Calculated properties

DFT-PBEsol run on SrYAuSe3 [#11], (010) surface, 10.2 Å film finished: ionization potential = 5.21 eV
HSE03 run on AgCd2GaSe4 [#8], (010) surface, 4.2 Å film finished: ionization potential = 6.12 eV
HSEsol run on celestine (strontium sulfate), (001) surface, 3.4 Å film finished: ionization potential = 7.97 eV
DFT-HSE06 run on ScTlGeCl6, (11-20) surface slab, about 10 Å thick (on the ordered crystal's own axes), with Br for the outermost Cl finished: ionization potential = 7.17 eV
DFT-PBEsol run on antifluorite Li2S [Fm-3m], (110) surface, 16.1 Å film finished: ionization potential = 5.39 eV
DFT-PBEsol run on InAlN2 [Pna21], (010) surface, 16.6 Å film finished: ionization potential = 5.66 eV
DFT-r2SCAN run on Rb2KAt3 [#164], (11-20) surface, 7.8 Å film finished: ionization potential = 5.11 eV
DFT-r2SCAN run on Co2Ge3O8 [#12], (100) surface, 4.8 Å film finished: ionization potential = 4.95 eV
HSE12s run on AuCoO2 [#166], (11-20) surface, 10.0 Å film finished: ionization potential = 4.75 eV
DFT-PBEsol run on ordered Cs0.75Na0.25Te [#71], (010) surface, 6.5 Å film finished: ionization potential = 2.94 eV
MS-PBEl run on ordered HfS0.5Se1.5 [#10], 2D form, 1 layer finished: ionization potential = 5.74 eV
HSE03 run on CaAl2Te4 [P4/nbm], (100) surface, 12.0 Å film finished: ionization potential = 6.02 eV
SCAN run on B2NP [#26], (110) surface, 10.0 Å film finished: ionization potential = 5.36 eV
r²SCAN+rVV10 run on In2SnO5 [#63], (001) surface, 5.2 Å film finished: ionization potential = 5.75 eV
rev-vdW-DF2 run on CdI2-type hafnium diselenide, 2D form, 2 layers finished: ionization potential = 5.67 eV
r²SCAN+D4 run on lithium hexafluorophosphate (LiPF6) [#225], (001) surface, 14.6 Å film finished: ionization potential = 10.25 eV
DFT-HSE06 run on MgSb2F8, neutral Sb vacancy in a sheet, 33-atom cell (remark: doubtful) finished: ionization potential = 8.11 eV
DFT-r2SCAN run on Si2GeSn [P2/m], (100) surface, 13.3 Å film, hydrogen-capped finished: ionization potential = 4.28 eV
DFT (LDA) run on γ-H4NI, 2D form, 2 layers finished: ionization potential = 6.91 eV
N12-SX run on MgCd2S3, (10-10) film, about 10 Å thick ({211} on the underlying cubic axes) finished: ionization potential = 5.54 eV
HISS run on A-type yttria [#164], (10-11) surface, 5.5 Å film finished: ionization potential = 4.07 eV
DFT-HSE06 run on Al2PAs [Pca21], (100) surface, 10.2 Å film finished: ionization potential = 6.01 eV
BLYP run on BeHg5Te6 [#8], (010) surface, 13.5 Å film finished: ionization potential = 4.68 eV
DFT (LDA) run on FeSb2O6, (100) surface slab, about 9 Å thick, with Se for the outermost O finished: ionization potential = 5.48 eV
DFT-HSE06 run on UB2O6, sheet finished: ionization potential = 9.31 eV
DFT-r2SCAN run on Na2ZnPH [#11], (100) surface, 12.0 Å film finished: ionization potential = 2.24 eV
HSE03 run on Pb4SSe2Te [R3m], (11-20) surface, 6.5 Å film finished: ionization potential = 4.83 eV
BLYP run on Fr4OCl2 [I4/mmm], (100) surface, 14.5 Å film finished: ionization potential = 1.89 eV
DFT-HSE06 run on ordered SnS0.2Se0.8 [#12], (100) surface, 12.1 Å film (remark: doubtful: the cells may differ in a second way, such as a distortion that only some of them made, so their differences needn't come from the stated change) finished: ionization potential = 5.06 eV
DFT-r2SCAN run on SrSiO3 [Pna21], (010) surface, 5.6 Å film finished: ionization potential = 5.44 eV
DFT-PBEsol run on ZrReS4, Bi substituting for Re in a sheet, 1 in 6 finished: ionization potential = 5.80 eV
HISS+SOC run on ordered Ga0.8Al0.2P0.6As0.4 [#160], (11-20) surface, 3.9 Å film finished: ionization potential = 6.27 eV